Calculated properties

[r2SCAN+rVV10] hydroxylated α-cristobalite SiO2(101) (single silanols, 4.9 OH/nm²), band of the rock of CH3 bonded to C (the highest in wavenumber of 3 such; one mode per cell) at the reacting site after the step O-HfCl3* + iPrOH → O-HfCl2(OiPr)* + HCl (earlier: HfCl4 binds at O-H and loses Cl as HCl), cell area 1.6 nm² (remark: not checked against measurements; the product may have lower forms): infrared intensity (per cell, field normal to the surface) = 0.1 km/mol